Computed values

Formula & System & Theory & Remark & Δφ (electrostatic potential in vacuum, above minus below) [mV] \\
\hline
bilayer of GaSe-type GaInS2 (S-In-Ga-S from the bottom) on GaSe-type GaInS2 (S-Ga-In-S from the bottom) in AbbA BccB stacking & site letters run upward through the stack, cations lowercase and anions uppercase & HSE06-D3(BJ) on r2SCAN+rVV10 geometries & not checked against measurements & 3.5 \\
bilayer of BiTeI (Te-Bi-I from the bottom) in AbC CaB stacking & site letters run upward through the stack, cations lowercase and anions uppercase & rev-vdW-DF2 & not checked against measurements & -720.6 \\
bilayer of GaSe-type Ga2SSe (S-Ga-Ga-Se from the bottom) in AbbA AbbA stacking & site letters run upward through the stack, cations lowercase and anions uppercase & rev-vdW-DF2 & not checked against measurements & 529.8 \\
SnSSe (Se-Sn-S from the bottom) on PtSe2 bilayer in AbC BcA stacking & sites labeled bottom to top, uppercase for anions and lowercase for cations, strained to the same lattice parameter & HSE06-D3(BJ) on r2SCAN+rVV10 geometries & not checked against measurements & -274.3 \\